First-principles data

- gaseous GeMe2Br2, name: dibromodimethylgermane: G0W0@ωB97X-D3(BJ)//ωB97X-D3(BJ) (remark: not checked against measurements) binding energy of occupied level 9 counted down from the HOMO, degenerate levels counted once 23.0 eV, binding energy of occupied level 10 counted down from the HOMO, degenerate levels counted once 23.2 eV, binding energy of occupied level 11 counted down from the HOMO, degenerate levels counted once 23.6 eV, binding energy of occupied level 12 counted down from the HOMO, degenerate levels counted once 24.6 eV
- gaseous BMe2(OH), name: hydroxydimethylborane: G0W0@ωB97X-D3(BJ)//ωB97X-D3(BJ) (remark: not checked against measurements) binding energy of occupied level 9 counted down from the HOMO, degenerate levels counted once 22.3 eV, binding energy of occupied level 10 counted down from the HOMO, degenerate levels counted once 23.1 eV, binding energy of occupied level 11 counted down from the HOMO, degenerate levels counted once 32.0 eV
- gaseous CHClBrI, name: bromochloroiodomethane: G0W0@ωB97X-D3(BJ)//ωB97X-D3(BJ) (remark: not checked against measurements) binding energy of occupied level 9 counted down from the HOMO, degenerate levels counted once 20.3 eV, binding energy of occupied level 10 counted down from the HOMO, degenerate levels counted once 22.7 eV, binding energy of occupied level 11 counted down from the HOMO, degenerate levels counted once 25.2 eV, binding energy of occupied level 12 counted down from the HOMO, degenerate levels counted once 27.7 eV
- gaseous Si(SiH3)F3, name: trifluoro(silyl)silane: G0W0@ωB97X-D3(BJ)//ωB97X-D3(BJ) (remark: not checked against measurements) binding energy of occupied level 9 counted down from the HOMO, degenerate levels counted once 20.3 eV, binding energy of occupied level 10 counted down from the HOMO, degenerate levels counted once 37.7 eV, binding energy of occupied level 11 counted down from the HOMO, degenerate levels counted once 38.4 eV